Within PET-OMAD-S (machine-learned potential), Pb6Sn6S8Te3Se (Cm) is found to have a formation enthalpy of -0.4 eV/atom.
Within vdW-DF-cx, SnGe₂Te₃ (P2₁/m) (remark: doubtful: it includes the strain energy of another functional's geometry) is found to have a formation enthalpy of -0.1 eV/atom.
CsLiCu2Br4 (I222) was studied in SOGGA11-X, where its calculated maximum bandgap in the neighbourhood of the Fermi energy equals 5.697 eV and its calculated energy separation between the highest filled and lowest empty states equals 5.697 eV.
An isolated sheet of SnSSe was studied in rSCAN, where its calculated maximum bandgap in the neighbourhood of the Fermi energy equals 1.465 eV and its calculated energy separation between the highest filled and lowest empty states equals 1.465 eV.
Within DFT (PBEsol), Nb₃CN₂ (Immm) is found to have a V/N of 11 Å³ per atom.
Within BEEF-vdW, a W_Sn center in SrSnO₃ (strontium tin oxide) (Imma) (1 out of 6) (remark: doubtful: the moment doesn't fit the electron count, so bands are partly filled on this k-mesh) is found to have a net spin magnetization integrated over the cell of 1.781 Bohr magnetons and a largest local magnetic moment (spin contribution) of 1.279 Bohr magnetons.
Within DFT (PBEsol), TaMo2Si6 (C2/m) is found to have a formation enthalpy of -0.6 eV/atom.
Within DFT (PBEsol), a neutral V_N center in Zr₃InN₂ (P6₃/mmc) (simulation box of 36 atoms) is found to have an electronic DOS in a window of about ±0.4 eV centered on the Fermi energy of 0.489 states/eV per atom.
Within HSE12, an isolated sheet of Bi₅SbSe₃Te₆ (Cm) (1 layer thick) (remark: doubtful) is found to have an electron affinity of 4.6 eV.
Within hybrid DFT (HSE06), a thin (101)-oriented layer of LaRu₂Sb₂ (film thickness ~8 Å, plane indexed on the ordered lattice, As replacing the outermost Sb atoms) is found to have an electronic DOS in a window of about ±0.2 eV centered on the Fermi energy of 0.281 states/eV per atom, a spin polarization ratio near the Fermi energy of -14.62 % and a largest local magnetic moment (spin contribution) of 0.744 Bohr magnetons.
Within revTPSS, Rb₂LiIrH₆ (P3̄m1) is found to have a calculated E_g (direct) of 3.657 eV.
Within DFT (PBEsol), Ti₄PdAu (P4/mmm) is found to have a stiffness matrix element C33 of 160.9 GPa, a stiffness matrix element C44 of 95.53 GPa, a Poisson's ratio (Hill) of 0.339, an isotropic aggregate V_P of 5.129 km/s, a polycrystalline transverse sound velocity of 2.534 km/s and a θ_D from the mean sound velocity of 335.5 K.
Within DFT (r2SCAN), a P_Bi center in Na₂Li₂CaBi₂ (R3̄m) (1 out of 8) is found to have a substitution energy E_sub of 0.0 eV.
InAl₃N₄(112̄0) surface (R3m) (4.8 Å slab) was studied in DFT (PBEsol), where its electron affinity equals 4.2 eV.
The (100) surface of Fe2Pd3Ni (C2/m) (15.8 Å film) was studied in hybrid DFT (HSE06) (remark: doubtful), where its work function equals 4.2 eV.
Rh₈Ni(001) surface (I4/mmm) (3.8 Å slab) was studied in r²SCAN+SOC, where its electronic DOS in a window of about ±0.2 eV centered on the Fermi energy equals 2.138 states/eV per atom.